Simulation summary

DFT-HSE06 gives Al incorporated on the Zr sublattice paired with Cl incorporated on the O sublattice in monoclinic zirconium oxide (P21/c) (charge +1, spin 1/2, on the O site with 3 Zr at a mean 2.09 Å, about C1 symmetry, nucleus: Cl with 1 Al at 2.31 Å, 2 Zr at 2.52 to 2.55 Å and 1 O at 2.63 Å, part of the defect, 2.63 Å from the atom with the most spin) (remark: this charge is never the stable one) a quadrupole coupling eQVzz/h of ³⁵Cl of 18.6 MHz, a field-gradient asymmetry η of 0.50, a net spin on the atom (in its Voronoi cell) of 0.053 electrons, a net s spin on the atom (in its PAW sphere) of 0.002 electrons, a net p spin on the atom (in its PAW sphere) of 0.045 electrons and a net d spin on the atom (in its PAW sphere) of 0.001 electrons.